{"formula": "AgNi8CuSn2", "sg": "P3m1", "xc": "HISS", "D(E) averaged from about 0.4 eV below to about 0.4 eV above EF [states/eV per atom]": 0.458}